First-principles data

| Compound | Case | Functional | Remark | Vertical CTL (0 → -1) referenced to the VBM of a-In3GaZn2O8 [eV] | Relaxation energy after the vertical transition from charge 0 to -1 [eV] | Offset ΔQ of the potential energy minima in the configuration coordinate diagram, 0/-1 [amu^½ Å] |
|---|---|---|---|---|---|---|
| near-interface Ga_Hf in an a-HfO2/a-In3GaZn2O8 stack | interface 2, depth 2.0 Å into a-HfO2, 7 oxygen neighbors | HSE | one site in one model; a metastable level; this method missed its lab check | 2.46 | 1.63 | 5.9 |